Simulation summary

gaseous Ta(NEt)I3⁺, doublet, cation of: (ethylimido)triiodotantalum by ωB97X-D3(BJ) => zero-point vibrational energy (ZPVE) 1.937 eV
clean TiN(100) slab, O atom (in MoO2; bonded to Mo, and to Ti of the surface; one of 2 alike) of the adsorbed product of the step MoO2Cl* → MoO2* + Cl* (earlier: MoO2Cl2 dissociates at its bond to Cl), surface coverage 0.86 nm⁻² by r²SCAN ΔSCF on r²SCAN+rVV10 geometries (remark: its lab check passed, but had no case like this; the product may have lower forms) => O 1s core-level binding energy relative to E<sub>F</sub> (calibrated against one experimental peak) 529.72 eV
amorphous In-Zn oxide (In:Zn = 1:2), O atom (neighbours Zn at 1.94 Å (which has 4 O), Zn at 1.95 Å (4 O), Zn at 2.02 Å (4 O), In at 2.30 Å (4 O); 3.5 Å from the defect) at an O vacancy (charge +1; the missing O was bonded to 1 In and 3 Zn; nearest metals In at 2.2 Å, Zn at 2.4 Å, Zn at 2.5 Å, Zn at 2.6 Å and Zn at 3.3 Å) by HSE06 on r²SCAN geometries (remark: not checked against measurements; a learned potential made the glass; the structure isn't a minimum in HSE06; it may ionize in a larger cell; this form is never the stable one in HSE06) => ¹⁷O isotropic hyperfine coupling constant -65.9 MHz, smallest-magnitude principal value of the ¹⁷O hyperfine tensor -53.6 MHz, principal value of A(¹⁷O) with the second-largest magnitude -53.8 MHz, largest-magnitude principal component of the oxygen-17 hyperfine interaction -90.4 MHz
rock salt AlN with Mg on 8.33% of the cation sites and Hf on 8.33% of the cation sites, stress-free, one quasi-random Al40Mg4Hf4N48 cell by HSE06 on r²SCAN+rVV10 geometries (remark: this method missed its lab check) => computed bandgap energy (counting any defect levels) 3.40 eV
HfZrO4 (Pc), Si on Hf's site next to interstitial H, polar orthorhombic phase, Hf and Zr in alternate (001) planes, charge +1 by DFT (r2SCAN) => Bader atomic charge at a single O site (distance to defect centre: 3.9 Å) -1.35 e, Bader atomic charge at a single Zr site (distance to defect centre: 4.1 Å) 2.67 e, Bader atomic charge at a single O site (distance to defect centre: 5.1 Å) -1.32 e, Bader atomic charge at a single Zr site (distance to defect centre: 5.8 Å) 2.68 e
one Sn atom on substrate-free graphene with a complex of one C vacancy and 3 N substitutionals on its rim sites by RPBE on r²SCAN+rVV10 geometries (remark: the same calculation in r2SCAN+rVV10 missed its lab check) => maximum binding energy over all sites, relative to the free atom (positive = bound) 3.59 eV, penetration transition-state energy vs. free atom 1.78 eV, ΔE<sub>min</sub> (ref. adatom on pristine sheet) -3.62 eV, transition-state energy for passing through the sheet, relative to an adatom on the pristine sheet 1.75 eV
amorphous Al<sub>2</sub>O<sub>3</sub> film surface with an areal OH density of 7.2/nm², reaction Mo(CO)6 → Mo(CO)5* + CO at a full inhibitor layer of ethanethiol (bound by EtSH + OH* → C2H5S* + H2O; 4.5 per nm²), less one molecule per cell,, in-plane cell area 1.11 nm² by rev-vdW-DF2//r²SCAN+rVV10 (remark: not checked against measurements; one patch of a glass that a learned potential made; the slab has a lower form) => E<sub>TS</sub> relative to the separated reactants 0.66 eV, activation barrier relative to the adsorbed state 1.23 eV, energy of the adsorbed products relative to the separated reactants 0.41 eV, net reaction energy with reactants and products at infinite separation 0.41 eV
an adlayer of CN on Si-terminated hexagonal MoSi2(10-11), 1.07 nm² cell by RPBE//rev-vdW-DF2 (remark: not checked against measurements; the surface itself rearranges) => Ē_f per adsorbate (θ = 0.9 nm⁻², zero of energy: CH<sub>4</sub>(g), NH<sub>3</sub>(g), H<sub>2</sub>(g)) 2.49 eV, Ē_f per adsorbate (θ = 3.7 nm⁻², zero of energy: CH<sub>4</sub>(g), NH<sub>3</sub>(g), H<sub>2</sub>(g)) 2.77 eV, Ē_f per adsorbate (θ = 5.6 nm⁻², zero of energy: CH<sub>4</sub>(g), NH<sub>3</sub>(g), H<sub>2</sub>(g)) 2.85 eV, Ē_f per adsorbate (θ = 7.5 nm⁻², zero of energy: CH<sub>4</sub>(g), NH<sub>3</sub>(g), H<sub>2</sub>(g)) 2.88 eV, Ē_f per adsorbate (θ = 8.4 nm⁻², zero of energy: CH<sub>4</sub>(g), NH<sub>3</sub>(g), H<sub>2</sub>(g)) 2.88 eV
reaction Cu(P(CH3)3)(acac)* + H* → Cu(P(CH3)3)* + Hacac* on Cu(111), Hacac: acetylacetone (enol), acac: acetylacetonate by optB88-vdW//rev-vdW-DF2 (remark: this method puts whole depositions too far uphill) => energy change of the surface reaction, each species adsorbed on its own 0.27 eV
gas-phase dissociative electron attachment e⁻ + CoMe(CO)2 → Co(CO)2⁻ + CH3 by CCSD(T)//ωB97X-D3(BJ) (remark: not checked against measurements; a ground state's spin is unsure) => 0 K thermochemical threshold energy 1.12 eV
oxygen-deficient Al-doped rutile TiO<sub>2</sub> (2 Ti-site Al and 1 O vacancy in 16 f.u.), lowest-energy configuration found, (110) film strained 50% of the way to the MoO<sub>2</sub> lattice, space group Cm, ideal rutile axes with a ≤ b by r²SCAN+rVV10 (remark: not checked against measurements; the rutile cell can't hold a distortion that may lower it; for one orientation of the dopants) => lattice parameter along the a axis 4.658 Å, b 4.658 Å, unit-cell dimension c 2.861 Å, formula-unit volume 31.04 Å^3, largest cell-angle deviation Δθ<sub>max</sub> from 90° 0.1 degrees
amorphous TiO<sub>2</sub> film surface with an areal OH density of 4.1/nm², reaction O-[C6H11]* + Ru(EtCp)2 → O-Ru(EtCp)* + [C6H11]EtCp (Ru(EtCp)2 = bis(ethylcyclopentadienyl)ruthenium) at a full inhibitor layer of 3-hexyne (bound by hexyne + H* → C6H11*; 2.7 per nm²), in-plane cell area 1.46 nm² by r²SCAN+rVV10 (remark: not checked against measurements; one patch of a glass that a learned potential made; the separated products may be too high) => net reaction energy with reactants and products at infinite separation 1.82 eV
amorphous In-Ga oxide (In:Ga = 1:2), In atom (bonded to 5 O; to 6 O without the defect; 2.93 Å from the defect) at interstitial H (charge -1; as H on metal; nearest metals Ga at 1.5 Å, Ga at 2.1 Å, In at 2.8 Å, Ga at 2.8 Å and In at 2.9 Å) by HSE06 on r²SCAN geometries (remark: such values missed their lab check, which had only other elements; a learned potential made the glass; usually not the lowest form at this charge; the sign means little, as η is near 1) => indium-115 quadrupolar coupling C_Q -249 MHz
CuAl<sub>2</sub> (I4/mcm), interstitial N-N pair, theta phase, 96-site supercell, nitrogen atoms separated by 2.69 Å and each adjacent to 4 Al, with 2 neighboring host atoms in common by PBEsol on rescaled r²SCAN geometries (remark: not checked against measurements) => binding energy (positive for attraction) -0.224 eV
transition state of the first step of aqueous silicon–nitrogen bond cleavage by H<sub>3</sub>PO<sub>4</sub> in the silicon nitride model compound Si(NH<sub>2</sub>)<sub>2</sub>F–NHSiH<sub>3</sub>, no further explicit waters, etchant at 1 mol/L, associative path; at this point: Si-O forms by ωB97M-V/SMD//B3LYP-D4 => Wiberg index of the scissile Si–N bond to the leaving group 0.84, q<sub>IAO</sub>(central Si) 1.89 e, IAO atomic charge on the departing N atom -1.20 e, Si-O WBO (bond being formed) 0.06
coincidence interface of Si-terminated CoSi2(111) with two sheets of graphene, 3:7 surface unit cell match, twist angle 10.9°, graphene strain 0.1% and 0.1% by RPBE+D4 (remark: not checked against measurements; an idealized interface) => work of separation for cleavage within the CoSi<sub>2</sub>, with its interfacial layer left attached 4.55 J/m²